{"compound": "hexagonal CaAgAs", "space_group": "No. 189", "method": "DFT (r2SCAN)", "average second-order on-site IFC of Ca atoms [N/m]": 77, "average second-order on-site IFC of Ag atoms [N/m]": 47, "average second-order on-site IFC of As atoms [N/m]": 99}
{"compound": "cubic spinel AgIn5S8", "space_group": "No. 216", "method": "DFT (r2SCAN)", "average second-order on-site IFC of Ag atoms [N/m]": 57, "average second-order on-site IFC of In atoms [N/m]": 123, "average second-order on-site IFC of S atoms [N/m]": 120}
{"compound": "O3-NaCoO2", "method": "r2SCAN+U", "average second-order on-site IFC of Na atoms [N/m]": 91, "average second-order on-site IFC of Co atoms [N/m]": 480, "average second-order on-site IFC of O atoms [N/m]": 256}
{"compound": "rhombohedral Li3VO4·6H2O", "space_group": "No. 146", "method": "DFT (r2SCAN)", "average second-order on-site IFC of Li atoms [N/m]": 72, "average second-order on-site IFC of V atoms [N/m]": 823, "average second-order on-site IFC of O atoms [N/m]": 394, "average second-order on-site IFC of H atoms [N/m]": 228}
{"compound": "RbSrCl3", "space_group": "Pnma", "method": "r2SCAN+rVV10", "average second-order on-site IFC of Rb atoms [N/m]": 27, "average second-order on-site IFC of Sr atoms [N/m]": 98, "average second-order on-site IFC of Cl atoms [N/m]": 44}
{"compound": "triclinic BaNiP2O7", "space_group": "No. 2", "method": "r2SCAN+U", "average second-order on-site IFC of Ba atoms [N/m]": 95, "average second-order on-site IFC of Ni atoms [N/m]": 200, "average second-order on-site IFC of P atoms [N/m]": 1016, "average second-order on-site IFC of O atoms [N/m]": 354}
{"compound": "rhombohedral CsK2Ag3Bi2", "space_group": "No. 166", "method": "r2SCAN+rVV10", "average second-order on-site IFC of Cs atoms [N/m]": 23, "average second-order on-site IFC of K atoms [N/m]": 25, "average second-order on-site IFC of Ag atoms [N/m]": 55, "average second-order on-site IFC of Bi atoms [N/m]": 90}
{"compound": "SrAuSi3", "space_group": "I4mm", "method": "DFT (r2SCAN)", "average second-order on-site IFC of Sr atoms [N/m]": 73, "average second-order on-site IFC of Au atoms [N/m]": 125, "average second-order on-site IFC of Si atoms [N/m]": 112}
{"compound": "Sc4RuAl3", "space_group": "P4/mmm", "method": "DFT (r2SCAN)", "average second-order on-site IFC of Sc atoms [N/m]": 133, "average second-order on-site IFC of Ru atoms [N/m]": 144, "average second-order on-site IFC of Al atoms [N/m]": 104}
{"compound": "La4YN5", "space_group": "I4", "method": "DFT (r2SCAN)", "average second-order on-site IFC of La atoms [N/m]": 156, "average second-order on-site IFC of Y atoms [N/m]": 174, "average second-order on-site IFC of N atoms [N/m]": 92}
{"compound": "monoclinic Sr3Ga2N4", "space_group": "No. 15", "method": "DFT (r2SCAN)", "average second-order on-site IFC of Sr atoms [N/m]": 112, "average second-order on-site IFC of Ga atoms [N/m]": 249, "average second-order on-site IFC of N atoms [N/m]": 161}
{"compound": "monoclinic GaAl2As3", "space_group": "No. 9", "method": "DFT (r2SCAN)", "average second-order on-site IFC of Ga atoms [N/m]": 150, "average second-order on-site IFC of Al atoms [N/m]": 162, "average second-order on-site IFC of As atoms [N/m]": 178}
{"compound": "tetragonal Na2MnGe2Se6", "space_group": "No. 140", "method": "r2SCAN+rVV10", "average second-order on-site IFC of Na atoms [N/m]": 21, "average second-order on-site IFC of Mn atoms [N/m]": 98, "average second-order on-site IFC of Ge atoms [N/m]": 218, "average second-order on-site IFC of Se atoms [N/m]": 112}
{"compound": "CsZr2(AsO4)3", "space_group": "R-3c", "method": "DFT (r2SCAN)", "average second-order on-site IFC of Cs atoms [N/m]": 35, "average second-order on-site IFC of Zr atoms [N/m]": 370, "average second-order on-site IFC of As atoms [N/m]": 808, "average second-order on-site IFC of O atoms [N/m]": 273}
{"compound": "tetragonal CeFeGe3", "space_group": "No. 107", "method": "DFT (r2SCAN)", "average second-order on-site IFC of Ce atoms [N/m]": 94, "average second-order on-site IFC of Fe atoms [N/m]": 215, "average second-order on-site IFC of Ge atoms [N/m]": 114}
{"compound": "YRhTeO6", "space_group": "P-31c", "method": "DFT (r2SCAN)", "average second-order on-site IFC of Y atoms [N/m]": 179, "average second-order on-site IFC of Rh atoms [N/m]": 560, "average second-order on-site IFC of Te atoms [N/m]": 688, "average second-order on-site IFC of O atoms [N/m]": 235}